DFT results

[PBEsol] Si(111)–OH at 100% coverage of the Si atop sites, band of the O-H stretch of OH bonded to Si (9 modes per cell), in-plane cell area of 1.2 nm² (remark: an idealized termination): intensity-weighted mean harmonic frequency = 3664 cm-1
[rev-vdW-DF2] α-cristobalite SiO2(101) with 4.9 single silanols per nm², band of the O-H stretch of OH bonded to Si (the higher in wavenumber of 2 such; one mode per cell) at the reacting site before the step O-SiH2I* + H2O → O-SiH2(OH)* + HI (earlier: SiH2I2 binds at O-H and loses I as HI), 1.6 nm² cell (remark: such values missed their lab check in r2SCAN+rVV10): harmonic vibrational frequency = 3708 cm-1